Calculated properties

DFT-HSE06 gives chalcopyrite copper aluminum sulfide in #122 a p-type Fermi surface complexity factor calculated with the HSE06 hybrid functional of 0.9, a minimum effective mass of holes over all directions at the HSE06 level of 1.06 m_e, a HSE06 hole effective mass along the heaviest direction of 1.61 m_e, a minimum same-k energy spacing between the topmost valence band and the next near the valence band maximum in HSE06 of 0.15 eV, an assured hole complexity factor calculated with the HSE06 hybrid functional of 0.9 and an assured HSE06 hole DOS effective mass of 1.31 m_e.
DFT-HSE06 gives ordered In$_{2}$Se$_{0.5}$S$_{2.5}$ in #59 a p-type Fermi surface complexity factor calculated with the HSE06 hybrid functional of 2.6, a minimum effective mass of holes over all directions at the HSE06 level of 0.37 m_e, a HSE06 hole effective mass along the heaviest direction of 3.99 m_e, a minimum same-k energy spacing between the topmost valence band and the next near the valence band maximum in HSE06 of 0.09 eV, an assured hole complexity factor calculated with the HSE06 hybrid functional of 2.6 and an assured HSE06 hole DOS effective mass of 1.69 m_e.
DFT-HSE06 gives ordered In$_{0.5}$Al$_{0.5}$N in #33 a p-type Fermi surface complexity factor calculated with the HSE06 hybrid functional of 1.3, a minimum effective mass of holes over all directions at the HSE06 level of 1.52 m_e, a HSE06 hole effective mass along the heaviest direction of 2.60 m_e, a minimum same-k energy spacing between the topmost valence band and the next near the valence band maximum in HSE06 of 0.01 eV, an assured hole complexity factor calculated with the HSE06 hybrid functional of 1.3 and an assured HSE06 hole DOS effective mass of 2.49 m_e.
DFT-HSE06 predicts that zinc silicon phosphide in #33 has a p-type Fermi surface complexity factor calculated with the HSE06 hybrid functional of 1.2, a minimum effective mass of holes over all directions at the HSE06 level of 0.29 m_e, a HSE06 hole effective mass along the heaviest direction of 1.07 m_e, a minimum same-k energy spacing between the topmost valence band and the next near the valence band maximum in HSE06 of 0.05 eV, an assured hole complexity factor calculated with the HSE06 hybrid functional of 1.2 and an assured HSE06 hole DOS effective mass of 0.62 m_e.
DFT-HSE06 gives Al$_{3}$AsS$_{3}$ in #25 a p-type Fermi surface complexity factor calculated with the HSE06 hybrid functional of 2.9, a minimum effective mass of holes over all directions at the HSE06 level of 0.33 m_e, a HSE06 hole effective mass along the heaviest direction of 11.92 m_e, a minimum same-k energy spacing between the topmost valence band and the next near the valence band maximum in HSE06 of 0.09 eV, an assured hole complexity factor calculated with the HSE06 hybrid functional of 2.6 and an assured HSE06 hole DOS effective mass of 1.47 m_e.
DFT-HSE06 gives InMgPSe in #31 a p-type Fermi surface complexity factor calculated with the HSE06 hybrid functional of 4.3, a minimum effective mass of holes over all directions at the HSE06 level of 0.17 m_e, a HSE06 hole effective mass along the heaviest direction of 24.97 m_e, a minimum same-k energy spacing between the topmost valence band and the next near the valence band maximum in HSE06 of 0.21 eV, an assured hole complexity factor calculated with the HSE06 hybrid functional of 4.3 and an assured HSE06 hole DOS effective mass of 1.13 m_e.
DFT-HSE06 predicts that Ag$_{2}$BaGeS$_{4}$ in #121 has a p-type Fermi surface complexity factor calculated with the HSE06 hybrid functional of 1.0, a minimum effective mass of holes over all directions at the HSE06 level of 0.48 m_e, a HSE06 hole effective mass along the heaviest direction of 0.84 m_e, a minimum same-k energy spacing between the topmost valence band and the next near the valence band maximum in HSE06 of 1.39 eV, an assured hole complexity factor calculated with the HSE06 hybrid functional of 1.0 and an assured HSE06 hole DOS effective mass of 0.56 m_e.
DFT-HSE06 predicts that Be$_{3}$N$_{4}$W in #121 has a p-type Fermi surface complexity factor calculated with the HSE06 hybrid functional of 2.2, a minimum effective mass of holes over all directions at the HSE06 level of 0.72 m_e, a HSE06 hole effective mass along the heaviest direction of 1.17 m_e, a minimum same-k energy spacing between the topmost valence band and the next near the valence band maximum in HSE06 of 0.15 eV, an assured hole complexity factor calculated with the HSE06 hybrid functional of 2.2 and an assured HSE06 hole DOS effective mass of 1.65 m_e.
DFT-HSE06 predicts that BeHPSr in #156 has a p-type Fermi surface complexity factor calculated with the HSE06 hybrid functional of 1.1, a minimum effective mass of holes over all directions at the HSE06 level of 0.66 m_e, a HSE06 hole effective mass along the heaviest direction of 0.74 m_e, a minimum same-k energy spacing between the topmost valence band and the next near the valence band maximum in HSE06 of 0.43 eV, an assured hole complexity factor calculated with the HSE06 hybrid functional of 1.1 and an assured HSE06 hole DOS effective mass of 0.73 m_e.
DFT-HSE06 predicts that RaAgAuGeS4 in P21 has a p-type Fermi surface complexity factor calculated with the HSE06 hybrid functional of 1.1, a minimum effective mass of holes over all directions at the HSE06 level of 0.38 m_e, a HSE06 hole effective mass along the heaviest direction of 0.87 m_e, a minimum same-k energy spacing between the topmost valence band and the next near the valence band maximum in HSE06 of 0.23 eV, an assured hole complexity factor calculated with the HSE06 hybrid functional of 1.1 and an assured HSE06 hole DOS effective mass of 0.61 m_e.
DFT-HSE06 predicts that TlGeF3 in R3m has a p-type Fermi surface complexity factor calculated with the HSE06 hybrid functional of 2.4, a minimum effective mass of holes over all directions at the HSE06 level of 1.93 m_e, a HSE06 hole effective mass along the heaviest direction of 2.20 m_e, a minimum same-k energy spacing between the topmost valence band and the next near the valence band maximum in HSE06 of 2.98 eV, an assured hole complexity factor calculated with the HSE06 hybrid functional of 2.2 and an assured HSE06 hole DOS effective mass of 3.15 m_e.
DFT-HSE06 predicts that ZnBeS2 in Pmn21 has a p-type Fermi surface complexity factor calculated with the HSE06 hybrid functional of 1.7, a minimum effective mass of holes over all directions at the HSE06 level of 0.32 m_e, a HSE06 hole effective mass along the heaviest direction of 2.42 m_e, a minimum same-k energy spacing between the topmost valence band and the next near the valence band maximum in HSE06 of 0.27 eV, an assured hole complexity factor calculated with the HSE06 hybrid functional of 1.7 and an assured HSE06 hole DOS effective mass of 1.03 m_e.
DFT-HSE06 predicts that ordered Ga$_{0.875}$Al$_{0.125}$Sb in #216 has a p-type Fermi surface complexity factor calculated with the HSE06 hybrid functional of 1.9, a minimum effective mass of holes over all directions at the HSE06 level of 0.29 m_e, a HSE06 hole effective mass along the heaviest direction of 0.29 m_e, a minimum same-k energy spacing between the topmost valence band and the next near the valence band maximum in HSE06 of 0.00 eV, an assured hole complexity factor calculated with the HSE06 hybrid functional of 1.9 and an assured HSE06 hole DOS effective mass of 0.44 m_e.
DFT-HSE06 predicts that Al$_{2}$GeN$_{4}$Zn in #31 has a p-type Fermi surface complexity factor calculated with the HSE06 hybrid functional of 1.9, a minimum effective mass of holes over all directions at the HSE06 level of 0.81 m_e, a HSE06 hole effective mass along the heaviest direction of 6.12 m_e, a minimum same-k energy spacing between the topmost valence band and the next near the valence band maximum in HSE06 of 0.04 eV, an assured hole complexity factor calculated with the HSE06 hybrid functional of 1.9 and an assured HSE06 hole DOS effective mass of 2.59 m_e.
DFT-HSE06 predicts that CdZnBe2Te4 in Pmn21 has a p-type Fermi surface complexity factor calculated with the HSE06 hybrid functional of 1.0, a minimum effective mass of holes over all directions at the HSE06 level of 0.22 m_e, a HSE06 hole effective mass along the heaviest direction of 0.83 m_e, a minimum same-k energy spacing between the topmost valence band and the next near the valence band maximum in HSE06 of 0.13 eV, an assured hole complexity factor calculated with the HSE06 hybrid functional of 1.0 and an assured HSE06 hole DOS effective mass of 0.41 m_e.
DFT-HSE06 gives Al$_{2}$BeP$_{4}$Si in #82 a p-type Fermi surface complexity factor calculated with the HSE06 hybrid functional of 2.7, a minimum effective mass of holes over all directions at the HSE06 level of 0.57 m_e, a HSE06 hole effective mass along the heaviest direction of 0.59 m_e, a minimum same-k energy spacing between the topmost valence band and the next near the valence band maximum in HSE06 of 0.01 eV, an assured hole complexity factor calculated with the HSE06 hybrid functional of 2.7 and an assured HSE06 hole DOS effective mass of 1.11 m_e.